Compound & Symmetry & Case & Method & Remark & Result \\
\hline
a-InZnO (In:Zn = 5:1) & - & In atom (neighbours O at 2.09, 2.15, 2.15, 2.19, 2.20 and 2.22 Å; nearest metal In at 3.07 Å; 2.77 Å from the defect) at interstitial H (charge +1; as a hydroxyl; nearest metals In at 2.6 Å, In at 2.6 Å, In at 2.6 Å, In at 2.8 Å and Zn at 2.8 Å) & LAK ΔSCF on r2SCAN geometries & not checked against measurements; a learned potential made the glass; includes a lasting rearrangement of the glass; without the cell's charged background, about 0.2 eV higher per unit of positive charge & In 3d core-level shift (CLS) from the mean In binding energy in the pristine film -0.36 eV \\
hydrogen interstitial near the interface between monoclinic ZrO2(001) and amorphous SiO2 & - & in a-SiO2, 6.3 Å from interface 1, bonded to 1 O when q = +1 and to 1 Si when q = -1, EF − E_VBM(m-ZrO2) = 0, H2 molecular reference & HISS & one site in one model; its depth differs with its charge; not checked against measurements & E^f (q = +1) -2.90 eV \\
a-InGaO (In:Ga = 3:1) & - & O atom (bonded to 3 In and 1 Ga at 2.02 to 2.22 Å), sample 7, generated by quenching, no defect introduced & LAK on r2SCAN geometries & such values missed their lab check; a learned potential made the glass & ¹⁷O quadrupole coupling C_Q (eQV_zz/h) 3.08 MHz \\
atom of molybdenum in place of silicon at the coincidence boundary between Si-terminated (111) CoSi2 and Ta-terminated (0001) TaN of the WC structure type & - & 0.86 nm² of interface per solute atom, surface cell ratio 7:12, relative rotation 10.9°, residual TaN strain -2.2% / -2.2% & RPBE & the same calculation in r2SCAN missed its lab check; an idealized interface, with no sites tried inside the TaN; may depend strongly on the coverage; the conductor would break within itself first & Rice-Wang embrittlement energy per solute atom, signed negative for embrittlers and positive for cohesion enhancers, solute ending up on the CoSi2 fracture surface 0.33 eV \\
β-Si3N4(0001) at 6.0 Si-H/nm² plus 6.0 NH/nm² & - & etch step (*N)2(*NH)SiH + HCl(g) → (*N)2SiHCl···*NH2 (HCl adding across the Si-N back bond (to *NH)), 1.50 nm² slab model & HSE06-D3(BJ)//r2SCAN+rVV10 with a ωB97M-V cluster correction & not checked against measurements & E_ads of the reactant (negative if bound) -0.31 eV \\
the reaction Al(C2H5)2(Cp)* → Al(C2H5)(Cp)* + C2H5* on Al-terminated Ni2Al3(10-11) & - & - & harmonic transition-state theory on rev-vdW-DF2 & this method missed its lab check on barriers; an adsorbate's ring lies on the surface, and has nearly left its metal; no saddle was found on the path & log10 kf(200 °C) in s⁻¹ 9.7; log10 kf(300 °C) in s⁻¹ 10.1; log10 kf(400 °C) in s⁻¹ 10.5; log₁₀(k_−1/s⁻¹), reverse step, per site with θ = 1 for each reacting adsorbate, T = 300 °C 6.1 \\
a-GaZnO (Ga:Zn = 5:1) & - & O atom (bonded to 3 Ga; 3.10 Å from the defect) at an O vacancy (charge +2; the missing O was bonded to 4 Ga; nearest metals Ga at 2.0 Å, Ga at 2.1 Å, Ga at 2.3 Å, Ga at 2.4 Å and Ga at 3.6 Å) & HSE06 on r2SCAN geometries & such values missed their lab check; a learned potential made the glass & ¹⁷O quadrupole coupling C_Q (eQV_zz/h) 5.21 MHz \\
hafnon (hafnium orthosilicate) & - & vacant oxygen site adjacent to fluorine at the oxygen position (Va_{O}–F_{O}), charge -2, spin 1/2, about Cs symmetry, nucleus: O with 1 Si at 1.75 Å and 2 Hf at 2.08 to 2.20 Å, 3.91 Å from the atom with the most spin, mean of 2 alike & DFT-HSE06 & - & ¹⁷O principal hyperfine coupling constant (smallest in magnitude) -20.3 MHz; intermediate-magnitude principal value of the ¹⁷O hyperfine tensor -20.8 MHz; ¹⁷O A-tensor eigenvalue of largest magnitude -25.3 MHz; core-polarisation term of the isotropic ¹⁷O HFCC 0.46 MHz \\
gallium(III) arsenide (GaAs) & F-43m & [100] tensile test at a constant confining pressure of 8 GPa, other stresses relaxed, stress and strain measured from the hydrostatically compressed state & DFT-r2SCAN & past the first instability in r2SCAN & true stress in tension at 25% strain 24.8 GPa \\
perovskite SrZrO3 with 1 Mg for Zr and 1 W for Zr in 8 formula units & - & lowest arrangement found, stress-free, space group P-1, pseudocubic axes a ≤ b ≤ c & DFT-PBEsol & not checked against measurements & lattice parameter a 4.057 Å; lattice constant b 4.060 Å; c lattice parameter 4.067 Å; V/Z 66.99 Å3; average bond angle at the anions bridging octahedra 156.9 °; maximum deviation of the cell angles from 90° 0.4 ° \\
AlHCl2 on θ-CuAl2(101), Al/Cu termination & - & - & RPBE//rev-vdW-DF2 & the same calculation in rev-vdW-DF2 missed its lab check & surface binding energy of the adsorbate, Eb (negative if bound) -0.77 eV; formation energy w.r.t. Al(s) + HCl(g) + H2(g) -2.39 eV \\
w-GaN:In with In at 8.33% of cation sites & - & (0001) epitaxial film, biaxial strain of -3%, alloy modelled by one Ga44In4N48 SQS, spatially uniform P reversal passing through hexagonal BN-like layers & HSE06 on r2SCAN+rVV10 geometries & not checked against measurements & ferroelectric switching energy barrier 665.6 meV per formula unit \\
tetragonal P42/nmc ZrO2 with Ca and W substituting 3.12% and 3.12% of the cations, respectively & - & stress-free, Zr30CaWO64 SQS supercell, one configuration & DFT-PBEsol & not checked against measurements & shortest cell edge in the pseudocubic setting 5.075 Å; bpc (apc ≤ bpc ≤ cpc) 5.086 Å; longest pseudocubic lattice parameter 5.178 Å \\
iridium (Ir) & Fm-3m & substitutional Pd (Ir site) at the 1/2⟨110⟩ dislocation of 60° character, 1/2⟨110⟩(111) slip system, dislocation line along ⟨110⟩, one defect every 8.1 Å along the dislocation & DFT-PBEsol & - & distance of the lowest-energy site from the dislocation core centre 3.6 Å \\
a-InZnO (In:Zn = 1:3) & - & metal with a share of the trapped electrons at interstitial H (charge -1; with two electrons trapped on metals) & HSE06 ΔSCF on r2SCAN geometries & not checked against measurements; a learned potential made the glass; without the cell's charged background, about 0.2 eV higher per unit of positive charge; most sites may ionize in a larger cell; most sites include a lasting rearrangement of the glass; most sites are probably less stable than at charge +1 & In 3d BE shift vs. the defect-free film's In mean (average of 25 In sites) -0.64 eV; lower end of the range of In 3d binding-energy shifts ΔEb at 25 In sites (zero at the In mean of the film without defects) -1.14 eV; In 3d binding energy minus its mean over In atoms in the defect-free film, highest of 25 sites where the atom in question is In -0.23 eV; In 3d ⟨ΔEb⟩ over the 7 sites with bonds to 3 O (zero at the mean In binding energy of the film without defects) -0.67 eV; In 3d ⟨ΔEb⟩ over the 15 sites with bonds to 4 O (zero at the mean In binding energy of the film without defects) -0.65 eV; In 3d ⟨ΔEb⟩ over the 3 sites with bonds to 5 O (zero at the mean In binding energy of the film without defects) -0.47 eV \\
InGaZnO4 (amorphous) & - & reaction In-O + NH3 → In-NH2 + H-O of one molecule with one In-O bond, one scissile bond of 2.12 Å picked for a low-energy TS, attacked In centre bearing 6 O, departing O bearing 1 Zn and 2 In at 116° and 138° to the scissile bond & r2SCAN+rVV10 & barely checked against measurements; a learned potential made the glass; other bonds change too; probably about 0.2 eV too low, to judge by coupled cluster on molecules; the search is unsure in glasses with a metal & barrier height ΔE‡ relative to the infinitely separated molecule and glass 0.68 eV \\